Computed values

Task: estimate the r2SCAN+rVV10 result for the reaction OH* + AcOH → OAc* + H2O (surface group's replacement) on (101)-oriented alpha-cristobalite SiO2 with a silanol number of 4.9 OH/nm2 (all single silanols) (in-plane supercell area of 1.63 nm²).
Answer: highest occupied level of the slab (after the step, with any gaseous product gone, relative to vacuum) -7.61 eV, lowest unoccupied level of the slab (after the step, with any gaseous product gone, relative to vacuum) -1.77 eV and change in the cell's outward dipole (after the step, with any gaseous product gone, from the surface before the step) 0.25 e Å